Within DFT-r2SCAN, AcCrPuO6 [P-31c] is found to have a nearest neighbours (Cr–O) of 1.97 Å, a nearest neighbours (Pu–O) of 2.08 Å and a nearest neighbours (Ac–O) of 2.53 Å.
Within DFT-r2SCAN, TaCu₅Zn₄ [P4/mmm] is found to have a nearest neighbours (Cu–Zn) of 2.52 Å and a nearest neighbours (Ta–Cu) of 2.73 Å.
Ta₂Mo₁₃ [P1̄] was studied in DFT-r2SCAN, where its nearest neighbours (Mo–Mo) equals 2.70 Å and its nearest neighbours (Ta–Mo) equals 2.76 Å.
Mg₃Au₃Al₂ [P6₃/mcm] was studied in DFT-r2SCAN, where its nearest neighbours (Al–Al) equals 2.66 Å and its nearest neighbours (Mg–Au) equals 2.73 Å.